Calculated properties

Q: What does transition-state theory on r2SCAN+rVV10 give for the reaction N-H* + MoO2Cl2 → N-MoO2Cl* + HCl at a full inhibitor layer of phenol (bound by phenol → C6H5O* + H*; 1.7 per nm²), less one molecule per cell, on a-Si3N4 slab terminated by NH2 (4.3 nm⁻²) and NH (4.3 nm⁻²) (1.16 nm² cell, gas at 10 Pa) (remark: not checked against measurements; its edge-sharing tetrahedra may be unusually reactive; one patch of a glass that a learned potential made; the slab has a lower form; with estimated vibrations)?
A: The activation energy for reaction out of the adsorbed state from the Arrhenius equation at 400 °C is 0.98 eV, the lg(A/s⁻¹) for the forward reaction of the adsorbed reactant, T = 400 °C is 13.2, the lg(k/s⁻¹) for the reaction starting from the adsorbed state, 400 °C is 5.9 and the log10 of the reaction probability at 400 °C is -2.3.

Q: What does scalar-relativistic Hartree-Fock give for an isolated pair of neutral Cl and Au atoms (lowest electronic state found, relative to the separate atoms) (remark: not checked against measurements)?
A: The two-body interaction energy at 1.3 Å separation is 37.07 eV, the two-body interaction energy at 1.4 Å separation is 23.41 eV, the two-body interaction energy at 1.5 Å separation is 14.32 eV, the two-body interaction energy at 1.6 Å separation is 8.275 eV, the two-body interaction energy at 1.8 Å separation is 1.730 eV and the two-body interaction energy at 2 Å separation is -0.858 eV.

Q: What does r2SCAN-D4//ωB97X-D3(BJ) give for the process AlH2(NiPr2)(g) + e⁻ → AlH2(g) + NiPr2⁺(g, rearranged) + 2e⁻ (remark: not checked against measurements)?
A: The thermodynamic threshold energy at 0 K is 8.94 eV.

Task: estimate the LAK on r2SCAN geometries result for an H atom (of a hydroxyl; nearest O at 0.978 and 1.85 Å; its O has Zn at 1.94 Å (which has 4 O), Ga at 1.96 Å (5 O), Zn at 2.23 Å (5 O)) at interstitial H (charge +1; as a hydroxyl; nearest metals Ga at 2.3 Å, Zn at 2.4 Å, Ga at 2.5 Å, Zn at 2.7 Å and Ga at 2.9 Å) in amorphous mixed oxide of indium, gallium and zinc in the atomic proportions 1:2:1 (remark: such values missed their lab check, which had only other elements; a learned potential made the glass).
Answer: ²H quadrupole coupling constant C_Q 0.256 MHz and EFG asymmetry parameter η 0.06

Q: What does DFT-r2SCAN give for interstitial B at the (101) twin boundary of C54-TiSi2 (2.49 solute atoms per nm², with a the shortest axis and c the longest) (remark: the solute's site lies off the boundary plane)?
A: The closest B-Si approach is 2.00 angstrom, the closest B-Ti approach is 2.47 angstrom, the Q_Bader of solute B is -2.39 e and the solute-induced expansion normal to the boundary (relative to the clean boundary) is 0.12 angstrom.

Q: What does PBE0-D3(BJ)//ωB97X-D3(BJ) give for the reactant complex of the gas-phase oxidative addition CoCp(CO) + N2H4 → Co(NH2)2Cp(CO) (triplet) (remark: not checked against measurements)?
A: The relative enthalpy ΔH at 298 K (isolated reactants taken as zero) is -59.0 kJ mol⁻¹.

Task: estimate the r2SCAN ΔSCF on r2SCAN+rVV10 geometries result for a surface N atom (bonded to 4 Ga; 2.6 Å below the surface's top heavy atom; one of 5 alike) of GaN(0001) surface with three F atoms per four surface Ga atoms (remark: its lab check passed, but had no case like this; the slab has an unscreened polarization field; the slab's own field lowers the top's lines by roughly 0.2 eV against the substrate's).
Answer: N 1s binding energy shift relative to the substrate peak -0.34 eV and N 1s core-level shift excluding final-state screening, relative to the same line of the substrate -0.54 eV

Task: estimate the r2SCAN+rVV10 result for the reaction Cl(g) → Cl(surface) on initially unpassivated silver (111) surface with chlorine adsorbed to an areal density of 4.6 atoms/nm² (0.86 nm² cell) (remark: this method missed its lab check).
Answer: mean energy change of the reaction on going from zero to this coverage -3.34 eV